Compound	Space group	Theory	Result
trigonal Cl6 Hf1 Mg1	P-31c, #163	r²SCAN+rVV10	average QTAIM atomic volume of Mg 5.4 Å³; average QTAIM atomic volume of Hf 11.4 Å³; average QTAIM atomic volume of Cl 30.6 Å³
monoclinic Bi1 La1 S3	P2$_1$/m, #11	r²SCAN+rVV10	average QTAIM atomic volume of La 20.9 Å³; average QTAIM atomic volume of Bi 22.4 Å³; average QTAIM atomic volume of S 28.5 Å³
triclinic Ac2 Li6 O7	P-1, #2	DFT (r2SCAN)	average QTAIM atomic volume of Li 3.0 Å³; average QTAIM atomic volume of Ac 22.1 Å³; average QTAIM atomic volume of O 16.5 Å³
orthorhombic Rh5 Si4 Sr2	Fmmm, #69	DFT (r2SCAN)	average QTAIM atomic volume of Sr 17.8 Å³; average QTAIM atomic volume of Rh 20.8 Å³; average QTAIM atomic volume of Si 14.1 Å³
monoclinic Au1 Cs1 F6 K1	Cm, #8	DFT (r2SCAN)	average QTAIM atomic volume of Cs 31.0 Å³; average QTAIM atomic volume of K 21.1 Å³; average QTAIM atomic volume of Au 13.2 Å³; average QTAIM atomic volume of F 15.4 Å³
orthorhombic Pd3 Rb2 S6 Th1	Fmmm, #69	r²SCAN+rVV10	average QTAIM atomic volume of Rb 27.3 Å³; average QTAIM atomic volume of Pd 19.9 Å³; average QTAIM atomic volume of Th 20.4 Å³; average QTAIM atomic volume of S 27.7 Å³
cubic Pt1 Rh2 S4	Fd-3m, #227	DFT (r2SCAN)	average QTAIM atomic volume of Pt 21.8 Å³; average QTAIM atomic volume of Rh 13.8 Å³; average QTAIM atomic volume of S 17.7 Å³
monoclinic C$_{19}$H$_{13}$IN$_2$O$_2$	P2$_1$, #4	r²SCAN+rVV10	average QTAIM atomic volume of C 9.9 Å³; average QTAIM atomic volume of H 6.5 Å³; average QTAIM atomic volume of O 18.4 Å³; average QTAIM atomic volume of N 13.5 Å³; average QTAIM atomic volume of I 41.7 Å³
trigonal Ba1 Cr1 O8 V2	P-3m1, #164	r²SCAN+U	average QTAIM atomic volume of Ba 24.2 Å³; average QTAIM atomic volume of Cr 6.6 Å³; average QTAIM atomic volume of V 7.7 Å³; average QTAIM atomic volume of O 16.3 Å³
Ti3VAl2	Cmmm	DFT (r2SCAN)	average QTAIM atomic volume of Ti 12.8 Å³; average QTAIM atomic volume of V 16.8 Å³; average QTAIM atomic volume of Al 19.9 Å³
TlSe-type KInS$_2$	-	DFT (r2SCAN)	average QTAIM atomic volume of K 20.1 Å³; average QTAIM atomic volume of In 18.3 Å³; average QTAIM atomic volume of S 32.0 Å³
CaFeF5	C2/c	r²SCAN+U	average QTAIM atomic volume of Ca 11.8 Å³; average QTAIM atomic volume of Fe 7.2 Å³; average QTAIM atomic volume of F 16.3 Å³
Y2Ag3In	Fmmm	DFT (r2SCAN)	average QTAIM atomic volume of Y 16.9 Å³; average QTAIM atomic volume of Ag 25.1 Å³; average QTAIM atomic volume of In 26.6 Å³
tetragonal Cu2 In1 La3	P4/mmm, #123	DFT (r2SCAN)	average QTAIM atomic volume of La 24.9 Å³; average QTAIM atomic volume of Cu 24.8 Å³; average QTAIM atomic volume of In 34.3 Å³
orthorhombic Ga1 Sn6 Sr2	Amm2, #38	DFT (r2SCAN)	average QTAIM atomic volume of Sr 20.9 Å³; average QTAIM atomic volume of Ga 21.6 Å³; average QTAIM atomic volume of Sn 34.0 Å³
LaCoN3	C2/m	DFT (r2SCAN)	average QTAIM atomic volume of La 21.7 Å³; average QTAIM atomic volume of Co 14.8 Å³; average QTAIM atomic volume of N 14.0 Å³
rhombohedral Mn1 O3 S1	R-3, #148	r²SCAN+U	average QTAIM atomic volume of Mn 10.5 Å³; average QTAIM atomic volume of S 12.6 Å³; average QTAIM atomic volume of O 13.9 Å³
orthorhombic Pt4 Ti11 Zn9	Cmmm, #65	DFT (r2SCAN)	average QTAIM atomic volume of Ti 11.5 Å³; average QTAIM atomic volume of Pt 22.5 Å³; average QTAIM atomic volume of Zn 17.9 Å³
MgNi2Al2	P4/mbm	DFT (r2SCAN)	average QTAIM atomic volume of Mg 6.0 Å³; average QTAIM atomic volume of Ni 22.1 Å³; average QTAIM atomic volume of Al 8.6 Å³
tetragonal Au4 Sc1 Zr1	P4/mmm, #123	DFT (r2SCAN)	average QTAIM atomic volume of Sc 10.3 Å³; average QTAIM atomic volume of Zr 13.1 Å³; average QTAIM atomic volume of Au 21.9 Å³
tetragonal Ru3 Si5 Sm2	P4/mnc, #128	DFT (r2SCAN)	average QTAIM atomic volume of Sm 17.4 Å³; average QTAIM atomic volume of Ru 18.2 Å³; average QTAIM atomic volume of Si 15.0 Å³
cubic Cl6 Li1 Rb2 Y1	Fm-3m, #225	r²SCAN+rVV10	average QTAIM atomic volume of Rb 28.8 Å³; average QTAIM atomic volume of Li 3.5 Å³; average QTAIM atomic volume of Y 13.4 Å³; average QTAIM atomic volume of Cl 32.4 Å³
rhombohedral Ba1 F6 Se1	R-3m, #166	DFT (r2SCAN)	average QTAIM atomic volume of Ba 26.7 Å³; average QTAIM atomic volume of Se 9.4 Å³; average QTAIM atomic volume of F 14.6 Å³
Nb2Te9	P-1	r²SCAN+rVV10	average QTAIM atomic volume of Nb 14.9 Å³; average QTAIM atomic volume of Te 36.6 Å³
orthorhombic ordered Na$_2$AgAs$_{0.5}$P$_{0.5}$	Amm2, #38	DFT (r2SCAN)	average QTAIM atomic volume of Na 10.3 Å³; average QTAIM atomic volume of Ag 28.4 Å³; average QTAIM atomic volume of As 40.6 Å³; average QTAIM atomic volume of P 38.1 Å³
Ti4Ta4Nb3	C2/m	DFT (r2SCAN)	average QTAIM atomic volume of Ti 12.2 Å³; average QTAIM atomic volume of Ta 21.4 Å³; average QTAIM atomic volume of Nb 20.1 Å³
Cs3RbK2As2	P3m1	r²SCAN+rVV10	average QTAIM atomic volume of Cs 43.2 Å³; average QTAIM atomic volume of Rb 33.5 Å³; average QTAIM atomic volume of K 26.6 Å³; average QTAIM atomic volume of As 59.1 Å³
Ca2Co3As4	P-4m2	DFT (r2SCAN)	average QTAIM atomic volume of Ca 13.2 Å³; average QTAIM atomic volume of Co 13.4 Å³; average QTAIM atomic volume of As 22.6 Å³
Sc6Mg5Ag	Cmmm	DFT (r2SCAN)	average QTAIM atomic volume of Sc 16.9 Å³; average QTAIM atomic volume of Mg 25.2 Å³; average QTAIM atomic volume of Ag 39.6 Å³
monoclinic O1 Se1 Sr2	P2$_1$/c, #14	r²SCAN+rVV10	average QTAIM atomic volume of Sr 18.6 Å³; average QTAIM atomic volume of O 18.5 Å³; average QTAIM atomic volume of Se 41.3 Å³
orthorhombic Ag2 Ge1 Se4 Sr1	Pmn2$_1$, #31	r²SCAN+rVV10	average QTAIM atomic volume of Ag 23.6 Å³; average QTAIM atomic volume of Sr 21.5 Å³; average QTAIM atomic volume of Ge 15.2 Å³; average QTAIM atomic volume of Se 32.8 Å³
C8H20BNaO4	P21212	r²SCAN+rVV10	average QTAIM atomic volume of Na 9.8 Å³; average QTAIM atomic volume of H 7.4 Å³; average QTAIM atomic volume of B 1.1 Å³; average QTAIM atomic volume of C 8.7 Å³; average QTAIM atomic volume of O 14.6 Å³